Computed values

| Compound | Space group | Case | Method | Remark | Heat of formation [eV atom⁻¹] | experiment |
|---|---|---|---|---|---|---|
| Rb₆Co₂O₅ | P4₂/mnm, #136 | - | PBE+U | - | -1.37 | - |
| Hf₂Ir₃Pt₃B₂ | P4mm, #99 | - | DFT-PBE | - | -0.61 | - |
| CsCl-type RuSi | Pm-3m | - | DFT-PBEsol | - | -0.72 | RuSi (phase not stated): formation enthalpy -84.5 kJ/mol, or -0.438 eV/atom (298 K) |
| Mn2Cu7P3 | P-3c1 | - | DFT-PBE | - | -0.02 | - |
| In₄NPAs₂ | P1, #1 | - | PBE+D3(BJ) | doubtful: it includes the strain energy of another functional's geometry | -0.02 | - |
| MgFe₆Ga₆ | P6/mmm, #191 | - | DFT-PBEsol | - | -0.21 | - |
| Ga2InPAs2 | I-4m2 | - | PET-OMat-S (machine-learned potential) | - | -0.29 | - |
| W₆IrPt | P4/mmm, #123 | - | BLYP | - | 0.02 | - |
| GaAl₄BN₆ | P3m1, #156 | - | WC | doubtful: it includes the strain energy of another functional's geometry | -1.35 | - |
| Zn4S2SeTe | P3m1 | P3m1 order with 10% unlike pairs | DFT-PBE | - | -0.65 | - |
| AgCu₂Al | Imm2, #44 | - | DFT-PBE | doubtful: it includes the strain energy of another functional's geometry | -0.08 | - |
| Ti3SiGe4 | P3m1 | - | DFT-r2SCAN | - | 0.37 | - |